DFT results

According to HSE06, a vacancy on the O sublattice adjacent to N at the O position (VO–NO) in monoclinic HfO2 (P21/c) (lowest-energy state along the hop path) (remark: a rival form or path lies close; not checked against measurements) has a relaxation volume for q = -1, EF at the VBM of 0.8 Å3 and a defect relaxation volume in charge state -1 at EF = E_CBM of 0.7 Å3.
According to r2SCAN, N substituting for Si in an off-center position in Rh2Si (Pnma) has a ΔV_rel, 192-site supercell of -0.3 Å3, a shortest defect–Rh distance of 1.96 angstrom, an off-center displacement of the N defect atom of 1.06 angstrom and a QTAIM charge of the N defect atom of -0.85 e.
According to r2SCAN, Si on In's site next to interstitial H in bixbyite In2O3 (Ia-3) (in its lowest form at each charge) (remark: not checked against measurements) has a relaxation volume for q = +2, EF at the VBM of -4.4 Å3, a defect relaxation volume in charge state +2 at EF = E_CBM of 6.4 Å3, a (dE_f/dε_∥)_min over orientations, (001) biaxial strain, tension positive, q = +2, EF = E_VBM of -3 meV/%, a max. slope of formation energy vs. (001) biaxial tensile strain across orientational variants of the defect, q = +2, EF = VBM of 75 meV/%, a lowest slope of formation energy vs. tensile strain among defect orientations, uniaxial stress along [110], charge +2, Fermi level at the valence band maximum of -33 meV/% and a max ∂E_form/∂ε for [110] uniaxial stress, tension positive, maximum taken over orientations, charge state q = +2, εF = VBM of 43 meV/%.
At the r2SCAN level, interstitial Au in α-quartz SiO2 (P3221) (in the lowest form on its migration path) (remark: a rival form or path lies close; not checked against measurements) shows a relaxation volume for q = -1, EF at the VBM of 46.3 Å3 and a defect relaxation volume in charge state -1 at EF = E_CBM of 31.4 Å3.
At the r2SCAN level, Hg at the Ga position (HgGa) in InGaZnO4 (P2/m) (cation-ordered phase, lowest-total-energy configuration at each defect charge) (remark: not checked against measurements) shows a relaxation volume for q = +1, EF at the VBM of 11.9 Å3, a defect relaxation volume in charge state +1 at EF = E_CBM of 15.1 Å3, a slope of defect formation energy vs. (001) biaxial tensile strain, charge state +1, Fermi level at VBM of -110 meV/% and a dE^f/dε under [100] uniaxial tension, charge state +1, EF = EV of -38 meV/%.
According to r2SCAN, a vacancy on the N sublattice adjacent to B at the Al position (VN–BAl) in AlN (ground-state configuration in each charge state) (remark: not checked against measurements) has a relaxation volume for q = +1, EF at the VBM of -8.2 Å3, a defect relaxation volume in charge state +1 at EF = E_CBM of -1.5 Å3, a slope of defect formation energy vs. (001) biaxial tensile strain, charge state +1, Fermi level at VBM of 212 meV/%, a lowest slope of formation energy vs. tensile strain among defect orientations, uniaxial stress along [100], charge +1, Fermi level at the valence band maximum of 35 meV/% and a max ∂E_form/∂ε for [100] uniaxial stress, tension positive, maximum taken over orientations, charge state q = +1, εF = VBM of 158 meV/%.
At the r2SCAN level, P at the Si position adjacent to O at the C position (PSi–OC) in 4H-SiC (ground-state configuration in each charge state) (remark: not checked against measurements) shows a relaxation volume for q = +1, EF at the VBM of 0.9 Å3, a defect relaxation volume in charge state +1 at EF = E_CBM of 1.2 Å3, a slope of defect formation energy vs. (001) biaxial tensile strain, charge state +1, Fermi level at VBM of -120 meV/%, a lowest slope of formation energy vs. tensile strain among defect orientations, uniaxial stress along [100], charge +1, Fermi level at the valence band maximum of -104 meV/% and a max ∂E_form/∂ε for [100] uniaxial stress, tension positive, maximum taken over orientations, charge state q = +1, εF = VBM of 63 meV/%.
At the r²SCAN (VASP) level, selenium on a germanium site at a coherent twin boundary (CTB) on (111) in Ge (Fd-3m) (net charge 0 e) shows a relaxation volume Ω_rel in the bulk-like region distant from the fault of 11.6 Å3.
According to DD-r²SCAN, As on Al's site in α-Al2O3 (R-3c) (in its lowest form at each charge) (remark: not checked against measurements) has a relaxation volume for q = +2, EF at the VBM of 2.2 Å3, a defect relaxation volume in charge state +2 at EF = E_CBM of 18.3 Å3, a slope of defect formation energy vs. (001) biaxial tensile strain, charge state +2, Fermi level at VBM of 114 meV/% and a dE^f/dε under [100] uniaxial tension, charge state +2, EF = EV of 40 meV/%.
At the r2SCAN level, Cl bound to the Al vacancy in IrAl (Pm-3m) (Cl coordination: 8 Ir + 6 Al) (remark: the real crystal is probably full of vacancies, unlike this ideal one; rough, from a coarse k-mesh) shows a relaxation volume of 7.3 Å3.
According to PBEsol, an interstitial vanadium atom in zinc-blende Si0.5Ge0.5 (ordered alloy, at the energy minimum of the migration path) (remark: a doubtful electronic state; not checked against measurements) has a relaxation volume for q = +2, EF at the VBM of 8.1 Å3 and a defect relaxation volume in charge state +2 at EF = E_CBM of 1.9 Å3.
At the r2SCAN level, Cd on Mg's site in MgO (Fm-3m) (in its lowest form at each charge) (remark: not checked against measurements) shows an Ω_rel at q = 0 of 9.0 Å3, a formation energy sensitivity to equibiaxial tensile strain in the (001) plane for the defect with charge 0, ∂E_form/∂ε of -130 meV/% and a slope of defect formation energy vs. axial tensile strain, uniaxial stress in the [110] direction, q = 0 of -62 meV/%.
At the HSE06 level, an interstitial Au atom (Au_i) in GaN (ground-state configuration in each charge state) (remark: not checked against measurements) shows an Ω_rel at q = 0 of 24.3 Å3, a formation energy sensitivity to equibiaxial tensile strain in the (001) plane for the defect with charge 0, ∂E_form/∂ε of -496 meV/%, a lowest slope of formation energy vs. tensile strain among defect orientations, uniaxial stress along [100], charge 0 of -213 meV/% and a strain derivative of the defect formation energy for uniaxial stress along [100] (tensile strain positive), charge state 0, maximum over defect orientations of -129 meV/%.
At the RPBE level, S at the Sc position (SSc) in L12 Al3Sc (Pm-3m) (remark: not checked against measurements) shows a relaxation volume of 7.0 Å3, a lowest (most negative or least positive) strain derivative of the formation energy among defect orientations, (001) biaxial tension of -116 meV/%, a maximum dE_f/dε over defect orientations for biaxial tensile strain in the (001) plane of -28 meV/%, a strain sensitivity of the defect formation energy under [100] uniaxial tensile stress, signed minimum over orientations of -48 meV/% and a rate of change of the formation energy with uniaxial-stress tensile strain along [100], highest value over orientations of 25 meV/%.
At the r2SCAN level, a substitutional Ru impurity (RuTi) in hexagonal close-packed Ti (remark: the same calculation in PBEsol missed its lab check) shows a relaxation volume of -4.7 Å3, a dE_f/dε for biaxial strain in the (001) plane, tension positive of 21 meV/%, a strain sensitivity of the defect formation energy under [100] uniaxial tensile stress, signed minimum over orientations of -65 meV/% and a rate of change of the formation energy with uniaxial-stress tensile strain along [100], highest value over orientations of 42 meV/%.
At the HSE06 level, Ge at the N position (GeN) in beta-Si3N4 (ground-state configuration in each charge state) (remark: not checked against measurements) shows a relaxation volume for q = -1, EF at the VBM of 12.4 Å3, a defect relaxation volume in charge state -1 at EF = E_CBM of 10.2 Å3, a slope of defect formation energy vs. (001) biaxial tensile strain, charge state -1, Fermi level at VBM of -260 meV/%, a lowest slope of formation energy vs. tensile strain among defect orientations, uniaxial stress along [100], charge -1, Fermi level at the valence band maximum of -228 meV/% and a max ∂E_form/∂ε for [100] uniaxial stress, tension positive, maximum taken over orientations, charge state q = -1, εF = VBM of 115 meV/%.
At the r2SCAN level, interstitial Cu in wurtzite ZnO (P63mc) (in the lowest form on its migration path) (remark: a rival form or path lies close; not checked against measurements) shows a relaxation volume for q = +1, EF at the VBM of 16.2 Å3 and a defect relaxation volume in charge state +1 at EF = E_CBM of 17.9 Å3.
According to DD-r²SCAN, an interstitial H atom adjacent to a vacancy on the Cu sublattice (H_i–V_Cu) in cuprite (Cu2O) (ground-state configuration in each charge state) (remark: not checked against measurements) has an Ω_rel at q = 0 of -14.6 Å3, a formation energy sensitivity to equibiaxial tensile strain in the (001) plane for the defect with charge 0, ∂E_form/∂ε of 29 meV/%, a lowest slope of formation energy vs. tensile strain among defect orientations, uniaxial stress along [110], charge 0 of -1 meV/% and a strain derivative of the defect formation energy for uniaxial stress along [110] (tensile strain positive), charge state 0, maximum over defect orientations of 18 meV/%.
At the HSE06 level, a substitutional Be impurity (BeSi) in Si (ground-state configuration in each charge state) shows a relaxation volume for q = -2, EF at the VBM of -7.5 Å3, a defect relaxation volume in charge state -2 at EF = E_CBM of -1.8 Å3, a slope of defect formation energy vs. (001) biaxial tensile strain, charge state -2, Fermi level at VBM of 58 meV/% and a dE^f/dε under [110] uniaxial tension, charge state -2, EF = EV of 27 meV/%.
According to PBEsol, Ag on Ru's site in B2 RuAl (Pm-3m) (remark: not checked against measurements) has a relaxation volume of 3.3 Å3, a dE_f/dε for biaxial strain in the (001) plane, tension positive of -48 meV/% and a slope of defect formation energy vs. axial tensile strain, uniaxial stress in the [100] direction of -16 meV/%.
According to RPBE, Ag at the Ni position (AgNi) in CsCl-type NiAl (remark: not checked against measurements) has a relaxation volume of 8.7 Å3, a dE_f/dε for biaxial strain in the (001) plane, tension positive of -56 meV/% and a slope of defect formation energy vs. axial tensile strain, uniaxial stress in the [100] direction of -17 meV/%.
At the r2SCAN level, an interstitial F atom (F_i) in rock-salt TiC (lowest-energy state along the hop path) (remark: a rival form or path lies close; not checked against measurements) shows a relaxation volume of 10.1 Å3.
According to DD-r²SCAN, interstitial H in CuAu-I ordered InGaAs2 (P-4m2) (an ordered alloy, in its lowest form at each charge) (remark: not checked against measurements) has a relaxation volume for q = +1, EF at the VBM of 14.6 Å3, a defect relaxation volume in charge state +1 at EF = E_CBM of 30.5 Å3, a slope of defect formation energy vs. (001) biaxial tensile strain, charge state +1, Fermi level at VBM of -109 meV/%, a min ∂E_form/∂ε for uniaxial stress along tetragonal [100], tension positive, minimum taken over orientations, charge state q = +1, εF = VBM of -74 meV/% and a max. dE_f/dε over orientations (uniaxial stress ∥ [100], tetragonal cell, tensile ε > 0, q = +1, EF = E_VBM) of -33 meV/%.
At the DD-r²SCAN level, an interstitial H atom (H_i) in GaP (ground-state configuration in each charge state) (remark: not checked against measurements) shows a relaxation volume for q = +1, EF at the VBM of 11.5 Å3, a defect relaxation volume in charge state +1 at EF = E_CBM of 8.6 Å3, a slope of defect formation energy vs. (001) biaxial tensile strain, charge state +1, Fermi level at VBM of -74 meV/%, a lowest slope of formation energy vs. tensile strain among defect orientations, uniaxial stress along [110], charge +1, Fermi level at the valence band maximum of -53 meV/% and a max ∂E_form/∂ε for [110] uniaxial stress, tension positive, maximum taken over orientations, charge state q = +1, εF = VBM of -20 meV/%.